Simulation summary

According to DFT-r2SCAN, an In atom (bonded to 4 O; to 5 O without the defect; 3.76 Å from the defect) at an O vacancy (charge +2; the missing O was bonded to 1 In, 1 Ga and 1 Zn; nearest metals In at 2.2 Å, Zn at 2.2 Å, Ga at 2.8 Å, Zn at 3.1 Å and In at 3.5 Å) in amorphous InGaZnO4 of low density (5.24 g/cm³) (remark: such values missed their lab check, which had only other elements; a learned potential made the glass; includes a lasting rearrangement of the glass; the sign means little, as η is near 1) has a quadrupole coupling C_Q of ¹¹⁵In of 157 MHz and a field-gradient asymmetry η of 0.92.